{"formula": "gas-phase TS for protolytic formation of Sn(CH3)3Br from Sn(CH3)4 and HBr with release of CH4", "case": "singlet pathway", "xc": "ωB97X-D3(BJ)", "length of the Sn-C bond being cleaved [angstrom]": 2.31, "Mayer bond index of the breaking Sn···C bond": 0.65, "length of the H-Br bond being cleaved [angstrom]": 1.75, "Mayer bond index of the breaking H···Br bond": 0.51, "Sn-Br distance (forming bond) [angstrom]": 3.24, "Mayer bond order (MBO) of the Sn–Br bond being formed": 0.21}